DFT results

formula	space group	case	functional	remark	surface energy per unit area [J/m²]
Sb4O4BrF3	Pc	(110) slab	r2SCAN+rVV10	-	0.2
Mg2Cd8Sb3As17	C2	(11-2) slab	r2SCAN+rVV10	may be polar	0.7
K3BaMn6Ga2As8	P-3m1	(10-10) slab	r2SCAN	-	0.5
Ta2IrAl3	P63/mmc	(20-21) surface	PBEsol	-	2.3
RbCuHfS3	Cmcm	(010) slab	r2SCAN	-	0.3
patronite VS4	C2/c	(011) surface	r2SCAN	-	0.0
NbO2	P21/c	(100) slab	r2SCAN	-	1.2
MgNiMnF6	P-421m	(110) slab	r2SCAN+U	-	0.7
ordered Hf0.5Zr0.5B2	P6/mmm	(20-23) slab	r2SCAN	-	3.3
(NH4)4NbW4O15	P-4	(101) slab	r2SCAN	perhaps lowered by a distortion	0.7
Ba2Te7O16	C2	(601) slab	r2SCAN	perhaps lowered by a distortion	0.4
Cs2Te2S	Pnma	(101) slab	r2SCAN+rVV10	-	0.3
ScTi2B4C	P63/mmc	(10-14) slab	r2SCAN	-	3.0
La3InPo6	Cmc21	(221) slab	r2SCAN	-	0.3
Al3Si2	Pmma	(001) slab	r2SCAN	-	1.0
CaRh2Si2	I4/mmm	(104) slab	PBEsol	-	1.6
MgSiAs2	C222	(710) slab	r2SCAN	may be polar	0.7
Bi2Ti2O7	Cc	(10-1) slab	r2SCAN	may be polar	0.9
ordered AlSb0.25As0.75	Pmn21	(210) slab	r2SCAN+rVV10	-	0.8
Hg9Sc2Ge4F24	P-3	(0001) slab	r2SCAN+D4	-	0.3
ordered Cs2Te1.5S1.5	P1	(1-21) slab	r2SCAN+rVV10	perhaps lowered by a distortion	0.3
HfTe	P-6m2	(21-30) slab	r2SCAN	-	0.8
SnONH	R3m	(01-18) slab	r2SCAN+rVV10	may be polar	1.1
Ag2FeSnS4	I-4	(100) surface	r2SCAN	-	0.6